DFT results

GaAl3N4 [Pm], Ni on Ga's site by r²SCAN, against HSE06's band edges → donor level below the CBM 4.20 eV, acceptor ionisation energy (EA − EV) 2.67 eV, ionisation energy of the defect's deepest level with respect to the closer band edge 2.26 eV
NdBO3 [P-1] by r2SCAN meta-GGA → mass density 5.47 g cm⁻³, decomposition energy ΔEd (compound minus competing phases) 6 meV atom⁻¹